Calculated properties

1. Ge on Si's site near the interface of SiO2 on Si0.5Ge0.5(001) strained to Si, site in the amorphous SiO₂ film, 5.8 Å off interface 1, CN = 4 (O): HSE06 hybrid DFT (remark: one site in one model; shallow levels aren't counted) stable charge across the gap of Si0.5Ge0.5 0.00 e